Relaxed structures from a DFT study of CH2 adsorbed on Al/Rh-terminated RhAl(110) precovered with 5.9 Al(CH3) per nm²

They can include metastable forms and reference structures, such as a clean host or a free molecule. Learned potentials proposed many of the starting structures, and made any amorphous part.

A slab (Al38C7H20Rh32), relaxed in rev-vdW-DF2 with the first 32 atoms held:
97
Lattice="10.3569 0 0 -3.4523 9.7646 0 0 0 25" pbc="T T F"
Rh 0.863 1.221 6
Al 3.452 1.221 6
Rh 6.042 1.221 6
Al 8.631 1.221 6
Al 0 3.662 6
Rh 2.589 3.662 6
Al 5.178 3.662 6
Rh 7.768 3.662 6
Rh -0.863 6.103 6
Al 1.726 6.103 6
Rh 4.315 6.103 6
Al 6.905 6.103 6
Al -1.726 8.544 6
Rh 0.863 8.544 6
Al 3.452 8.544 6
Rh 6.042 8.544 6
Al 0 0 8.114
Rh 2.589 0 8.114
Al 5.178 0 8.114
Rh 7.768 0 8.114
Rh -0.863 2.441 8.114
Al 1.726 2.441 8.114
Rh 4.315 2.441 8.114
Al 6.905 2.441 8.114
Al -1.726 4.882 8.114
Rh 0.863 4.882 8.114
Al 3.452 4.882 8.114
Rh 6.042 4.882 8.114
Rh -2.589 7.324 8.114
Al 0 7.324 8.114
Rh 2.589 7.324 8.114
Al 5.179 7.324 8.114
Rh 0.88 1.202 10.23
Al 3.455 1.231 10.233
Rh 6.037 1.234 10.206
Al 8.636 1.217 10.2
Al -0.003 3.667 10.216
Rh 2.58 3.666 10.238
Al 5.178 3.662 10.188
Rh 7.753 3.662 10.206
Al 1.72 6.108 10.237
Rh 4.309 6.111 10.238
Al 6.896 6.097 10.233
Al 3.447 8.545 10.216
Rh 6.065 8.534 10.23
Al -1.736 8.551 10.248
Rh -0.872 6.111 10.252
Rh 0.852 8.55 10.252
Al 5.168 0.04 12.304
Rh -0.859 2.483 12.281
Al 1.706 2.453 12.315
Al 3.43 4.898 12.328
Al 8.591 4.879 12.304
Al -0.005 7.327 12.333
Al 5.16 7.338 12.316
Rh 4.277 9.746 12.281
Al 10.276 0.057 12.42
Al 6.971 2.394 12.394
Rh 4.337 2.518 12.388
Rh 5.977 4.837 12.388
Rh 2.579 0.023 12.475
Rh 0.85 4.897 12.475
Rh 2.571 7.331 12.475
Rh 7.743 7.326 12.475
C 5.697 3.296 13.922
Al 3.438 1.394 14.327
Al -0.18 3.52 14.309
Al 6.738 6.059 14.326
Al 3.524 8.761 14.309
H 6.528 2.709 14.398
Al 1.782 6.063 14.4
Al -1.647 8.489 14.391
H 5.161 3.674 14.799
C 3.526 1.765 16.259
C -0.46 3.356 16.252
C 6.423 5.853 16.259
C -1.378 8.3 16.34
C 3.582 9.081 16.252
H 7.326 0.363 16.439
H 9.011 2.728 16.44
H 3.599 2.852 16.434
H 5.428 5.412 16.437
C 2.003 5.914 16.354
H 4.423 1.306 16.708
H 0.4 2.868 16.741
H 1.922 4.869 16.69
H 7.164 5.169 16.708
H 2.981 6.302 16.675
H -1.433 7.246 16.656
H 4.331 8.437 16.743
H -0.402 8.7 16.654
H 2.617 8.897 16.749
H 2.652 1.388 16.811
H -0.611 4.326 16.751
H 6.478 6.803 16.809
H 1.231 6.491 16.891
H -2.151 8.848 16.906

A slab (Al38C7H20Rh32), relaxed in rev-vdW-DF2 with the first 32 atoms held:
97
Lattice="10.3569 0 0 -3.4523 9.7646 0 0 0 25" pbc="T T F"
Rh 0.863 1.221 6
Al 3.452 1.221 6
Rh 6.042 1.221 6
Al 8.631 1.221 6
Al 0 3.662 6
Rh 2.589 3.662 6
Al 5.178 3.662 6
Rh 7.768 3.662 6
Rh -0.863 6.103 6
Al 1.726 6.103 6
Rh 4.315 6.103 6
Al 6.905 6.103 6
Al -1.726 8.544 6
Rh 0.863 8.544 6
Al 3.452 8.544 6
Rh 6.042 8.544 6
Al 0 0 8.114
Rh 2.589 0 8.114
Al 5.178 0 8.114
Rh 7.768 0 8.114
Rh -0.863 2.441 8.114
Al 1.726 2.441 8.114
Rh 4.315 2.441 8.114
Al 6.905 2.441 8.114
Al -1.726 4.882 8.114
Rh 0.863 4.882 8.114
Al 3.452 4.882 8.114
Rh 6.042 4.882 8.114
Rh -2.589 7.324 8.114
Al 0 7.324 8.114
Rh 2.589 7.324 8.114
Al 5.179 7.324 8.114
Rh 0.843 1.234 10.225
Al 3.458 1.223 10.216
Al 8.64 1.214 10.243
Al 0.008 3.67 10.232
Rh 2.596 3.656 10.245
Al 5.183 3.658 10.241
Rh -0.847 6.102 10.206
Al 1.728 6.102 10.191
Rh 4.323 6.098 10.245
Al 6.904 6.097 10.216
Al -1.729 8.546 10.197
Rh 0.869 8.529 10.206
Al 3.448 8.534 10.232
Rh 6.023 8.559 10.226
Rh 6.052 1.217 10.251
Rh 7.775 3.653 10.251
Rh 2.628 0.023 12.279
Al 1.732 2.439 12.325
Al 6.934 2.421 12.339
Al -1.7 4.895 12.3
Al 5.183 7.319 12.325
Rh 7.76 7.279 12.279
Al 1.723 9.736 12.3
Rh 0.927 4.928 12.394
Al 3.483 4.86 12.364
Rh 2.568 7.248 12.395
Al -0.066 7.37 12.392
Al -3.361 9.7 12.364
Rh -0.839 2.44 12.468
Rh 4.335 2.436 12.478
Rh 6.053 4.865 12.478
Rh 4.325 9.743 12.468
C 1.224 6.458 13.924
Al 3.31 1.05 14.31
Al 0.042 3.779 14.328
Al 7.018 6.293 14.31
Al 3.355 8.466 14.328
Al 8.784 1.112 14.385
Al 5.288 3.584 14.401
H 0.397 7.042 14.409
H 1.77 6.072 14.791
C 3.052 0.862 16.254
C 9.078 0.906 16.327
C 0.085 4.141 16.265
C 7.111 6.598 16.254
C 3.029 8.308 16.265
H 2.185 0.207 16.444
C 5.509 3.428 16.355
H 7.439 7.633 16.445
H 0.127 5.226 16.454
H 2.022 7.903 16.454
H -0.295 1.299 16.624
H 5.58 9.612 16.626
H 3.929 0.397 16.733
H 5.443 2.381 16.687
H 0.985 3.695 16.724
H 6.477 3.833 16.686
H 7.843 5.926 16.732
H 3.752 7.614 16.727
H 2.874 1.824 16.76
H -0.785 3.733 16.799
H 6.146 6.444 16.762
H 3.119 9.267 16.796
H 8.317 1.446 16.916
H 4.723 3.988 16.892

A slab (Al38C7H20Rh32), relaxed in rev-vdW-DF2 with the first 32 atoms held:
97
Lattice="10.3569 0 0 -3.4523 9.7646 0 0 0 25" pbc="T T F"
Rh 0.863 1.221 6
Al 3.452 1.221 6
Rh 6.042 1.221 6
Al 8.631 1.221 6
Al 0 3.662 6
Rh 2.589 3.662 6
Al 5.178 3.662 6
Rh 7.768 3.662 6
Rh -0.863 6.103 6
Al 1.726 6.103 6
Rh 4.315 6.103 6
Al 6.905 6.103 6
Al -1.726 8.544 6
Rh 0.863 8.544 6
Al 3.452 8.544 6
Rh 6.042 8.544 6
Al 0 0 8.114
Rh 2.589 0 8.114
Al 5.178 0 8.114
Rh 7.768 0 8.114
Rh -0.863 2.441 8.114
Al 1.726 2.441 8.114
Rh 4.315 2.441 8.114
Al 6.905 2.441 8.114
Al -1.726 4.882 8.114
Rh 0.863 4.882 8.114
Al 3.452 4.882 8.114
Rh 6.042 4.882 8.114
Rh -2.589 7.324 8.114
Al 0 7.324 8.114
Rh 2.589 7.324 8.114
Al 5.179 7.324 8.114
Al 3.461 1.215 10.246
Rh 6.021 1.234 10.226
Al 8.637 1.223 10.215
Al 0.007 3.657 10.242
Al 5.186 3.668 10.233
Rh 7.773 3.654 10.242
Rh -0.854 6.1 10.242
Al 1.726 6.096 10.215
Rh 4.331 6.102 10.204
Al 6.905 6.102 10.189
Al -1.73 8.535 10.232
Al 3.449 8.546 10.196
Rh 6.048 8.529 10.204
Rh 0.844 8.559 10.226
Rh 0.876 1.219 10.255
Rh 2.595 3.651 10.255
Rh 7.809 0.021 12.277
Al 6.914 2.434 12.335
Al -1.703 4.866 12.333
Al 3.483 4.891 12.292
Al 0.01 7.317 12.335
Rh 2.583 7.278 12.277
Al 6.907 9.733 12.291
Al 1.746 2.427 12.373
Rh 6.104 4.927 12.392
Rh 7.747 7.25 12.392
Al 5.113 7.37 12.391
Al 1.82 9.698 12.36
Rh -0.844 2.437 12.48
Rh 4.339 2.438 12.471
Rh 0.874 4.866 12.48
Rh -0.852 9.744 12.471
C 6.401 6.46 13.921
Al 8.542 1.01 14.309
Al 5.227 3.777 14.329
Al 1.895 6.258 14.309
Al -1.819 8.461 14.329
Al 3.625 1.099 14.386
Al -0.045 3.694 14.405
H 5.574 7.045 14.406
H 6.945 6.075 14.79
C 8.4 0.717 16.252
C 3.962 0.861 16.318
C 5.306 4.141 16.263
C 2.119 6.491 16.252
C -2.135 8.268 16.264
C -0.207 3.808 16.366
H 5.233 5.225 16.448
H 2.944 7.198 16.439
H 7.175 7.975 16.449
H 4.558 9.467 16.438
H 4.955 1.249 16.595
H 0.476 9.561 16.595
H 7.697 1.428 16.717
H -1.161 3.389 16.719
H 6.272 3.806 16.679
H -0.139 4.848 16.718
H 1.212 6.916 16.715
H -1.498 7.469 16.681
H 9.363 0.816 16.776
H 4.512 3.643 16.839
H 2.347 5.551 16.778
H -1.931 9.183 16.837
H 3.219 1.387 16.941
H 0.6 3.244 16.866

A slab (Al38C6H18Rh32), relaxed in rev-vdW-DF2 with the first 32 atoms held:
94
Lattice="10.3569 0 0 -3.4523 9.7646 0 0 0 25" pbc="T T F"
Rh 0.863 1.221 6
Al 3.452 1.221 6
Rh 6.042 1.221 6
Al 8.631 1.221 6
Al 0 3.662 6
Rh 2.589 3.662 6
Al 5.178 3.662 6
Rh 7.768 3.662 6
Rh -0.863 6.103 6
Al 1.726 6.103 6
Rh 4.315 6.103 6
Al 6.905 6.103 6
Al -1.726 8.544 6
Rh 0.863 8.544 6
Al 3.452 8.544 6
Rh 6.042 8.544 6
Al 0 0 8.114
Rh 2.589 0 8.114
Al 5.178 0 8.114
Rh 7.768 0 8.114
Rh -0.863 2.441 8.114
Al 1.726 2.441 8.114
Rh 4.315 2.441 8.114
Al 6.905 2.441 8.114
Al -1.726 4.882 8.114
Rh 0.863 4.882 8.114
Al 3.452 4.882 8.114
Rh 6.042 4.882 8.114
Rh -2.589 7.324 8.114
Al 0 7.324 8.114
Rh 2.589 7.324 8.114
Al 5.179 7.324 8.114
Rh 0.882 1.197 10.227
Al 3.452 1.221 10.223
Rh 6.046 1.225 10.195
Al 8.628 1.222 10.207
Al -0.002 3.66 10.224
Rh 2.568 3.683 10.224
Al 5.183 3.659 10.205
Rh 7.765 3.656 10.195
Rh 4.288 6.115 10.224
Al 6.904 6.103 10.223
Al 3.453 8.547 10.224
Rh 6.07 8.534 10.228
Rh -0.86 6.108 10.251
Al 1.727 6.102 10.252
Al -1.728 8.546 10.255
Rh 0.86 8.54 10.251
Al 5.187 0.024 12.314
Al 1.719 2.443 12.311
Rh 4.31 2.415 12.288
Rh -0.861 2.466 12.29
Rh 6.065 4.897 12.287
Al 8.611 4.866 12.314
Al 0.01 7.316 12.344
Al 5.174 7.33 12.311
Rh 4.292 9.755 12.29
Al 10.288 0.049 12.424
Al 3.529 4.828 12.382
Rh 2.579 0.003 12.483
Al 6.903 2.442 12.482
Rh 0.872 4.878 12.482
Rh 2.596 7.317 12.482
Rh 7.762 7.332 12.483
Al 3.544 1.431 14.313
Al -0.162 3.503 14.314
Al 6.736 5.946 14.314
Al 3.548 8.75 14.314
Al 1.833 6.028 14.403
Al -1.662 8.499 14.403
C 3.636 1.745 16.254
C -0.42 3.32 16.257
C 6.467 5.754 16.254
C 3.633 9.056 16.257
H 7.358 0.342 16.447
H 9.038 2.713 16.45
H 3.911 2.797 16.439
H 5.564 5.148 16.436
C 2.042 5.883 16.357
C -1.451 8.35 16.358
H 4.413 1.117 16.721
H 0.435 2.805 16.726
H 1.981 4.835 16.689
H 7.315 5.223 16.721
H 3.01 6.288 16.686
H -1.518 7.303 16.693
H 4.406 8.423 16.726
H -0.485 8.756 16.693
H 2.688 1.538 16.776
H -0.537 4.287 16.771
H 6.352 6.715 16.778
H 2.683 8.845 16.771
H 1.253 6.443 16.889
H -2.241 8.911 16.888
